Calculated properties

At the PBEsol ΔSCF on r2SCAN+rVV10 geometries level, a surface Ge atom (bonded to H and 2 Ge, and to Ge of the adsorbate; level with the adsorbate-free surface's top heavy atom) beside reacted GeCl4 (split into Cl3Ge (on Ge) and Cl (on Si)) on hydrogen-passivated Si<sub>0.5</sub>Ge<sub>0.5</sub>(100)-2×1 surface (one H on each dimer atom) (coverage 0.82 per nm²) (remark: its lab check passed, but had no case like this; one random arrangement of the alloy; a 3p hole stands in for the 3d one; other products may be lower) shows an E<sub>B</sub>(Ge 3d5/2) (adsorbate-free surface E<sub>vac</sub> = 0, calibrated to one experimental line) of 34.07 eV and a ΔE<sub>B</sub>(Ge 3d5/2) relative to the substrate line of 0.38 eV.
At the PBEsol ΔSCF on r2SCAN+rVV10 geometries level, a surface Ge atom (bonded to 3 Ge, and to C of the adsorbate; 0.4 Å below the adsorbate-free surface's top heavy atom) beside reacted ZnEt2 (split into C2H5Zn (on Ge) and C2H5 (on Ge)) on Ge(100)-p(2×2) (clean, buckled dimers) (coverage 0.78 per nm²) (remark: its lab check passed, but had no case like this; a 3p hole stands in for the 3d one; other products may be lower) shows an E<sub>B</sub>(Ge 3d5/2) (adsorbate-free surface E<sub>vac</sub> = 0, calibrated to one experimental line) of 33.95 eV and a ΔE<sub>B</sub>(Ge 3d5/2) relative to the substrate line of 0.12 eV.